SnLa2BaO6 [P4/mmm, tetragonal]
functional: TASK
density of states within about 0.2 eV of the Fermi level: 0.595 states/eV per atom

Zn4STe3 [R3m, rhombohedral]
functional: DFT (PBEsol)
lattice constant a: 4.177 Å
lattice constant c: 40.84 Å
density: 5.461 g/cm³
mean distance to the nearest neighbour: 2.510 Å

rock-salt SnSe, geometry optimized from Pmmn
functional: rev-vdW-DF2
density: 5.995 g/cm³
mean distance to the nearest neighbour: 3.014 Å
lattice constant a: 6.028 Å
shortest distance from Sn to another atom: 3.014 Å
expt.: a = 6.02 Å (cF8); SnSe (orthorhombic, Pnma): density 6.18 g/cm³

ZnSeO4 [I41/a, tetragonal], uniaxial strain ε = +1.5% along [100]
functional: rev-vdW-DF2
median energy of the optical transitions: 8.250 eV

FeIrCaGe2 [I-4m2, tetragonal]
functional: r2SCAN meta-GGA
remark: doubtful
formation energy: -0.49 eV per atom

Ni5Ti [C2/m, monoclinic]
functional: PET-OMat-S (machine-learned potential)
shear modulus (Hill average): 75.89 GPa
Young's modulus (Hill average): 201.1 GPa
energy relative to the Cmmm structure: 16.19 meV/atom
Poisson's ratio (Hill average): 0.325
longitudinal speed of sound in a polycrystal: 5.941 km/s
transverse speed of sound in a polycrystal: 3.027 km/s

C12H6Se6 [C2/c, monoclinic]
functional: B3LYP
calculated smallest direct gap: 2.094 eV

TiZnCdSe4 [I-4, tetragonal]
functional: PET-OMat-S (machine-learned potential)
remark: without LO-TO splitting
highest zone-center phonon: 320 cm⁻¹

PdAg2Cu3Sn6 [P3m1]
functional: r2SCAN meta-GGA
volume: 20.3 Å³ per atom

Hf2VTe6 [C2/m]
functional: MGGAC
magnetic moment: 0.18 μB per atom

Rb2InAsBr6 [R-3]
functional: r2SCAN meta-GGA
volume: 35.5 Å³ per atom

Mg8SSe7 [P3m1, trigonal], ε_biax = -4.5% in the (0001) plane
functional: rev-vdW-DF2
calculated band gap: 2.53 eV

Ga3Y5 [P63/mcm, hexagonal]
functional: DFT-LDA
density of states within about 0.4 eV of the Fermi level: 1.228 states/eV per atom

InPt4Ce [F-43m, cubic], ε_biax = -1% in the (001) plane
functional: OFR2
remark: doubtful: the average over energy may be far from the value at the Fermi level itself, and can even change the other way
density of states within about 0.2 eV of the Fermi level: 0.816 states/eV per atom

C4H5AsO4S [P-1, triclinic]
functional: BEEF-vdW
calculated smallest direct gap: 2.668 eV

Al10N8AsP [C222]
functional: PET-MAD-S 1.6 (machine-learned potential)
volume: 12.1 Å³ per atom